{"compound": "MoWN4", "space_group": "P-6m2", "system": "+2% biaxial strain in the (11-20) plane", "method": "r²SCAN", "electron band mass [m_e]": 0.50}
{"compound": "orthorhombic TaSbO₅", "space_group": "Pmc2₁", "method": "WC", "calculated direct band gap [eV]": 0.921}
{"compound": "tetragonal Ta₄W", "space_group": "I4/m", "method": "PBEsol", "N(E) within ~0.2 eV of EF [states/eV per atom]": 1.052}
{"compound": "AgCuHgPbS4", "space_group": "I-4", "method": "WC", "remark": "doubtful: it includes the strain energy of another functional's geometry", "formation enthalpy [eV per atom]": -0.19}